- CF3COOH adsorbed on α-quartz SiO2(0001) with 9.7 geminal silanols per nm², coverage 0.70 per nm², intact: RPBE-D3//r2SCAN+rVV10 (remark: the same calculation in r2SCAN+rVV10 missed its lab check) E_ads (negative for stable adsorption) -0.41 eV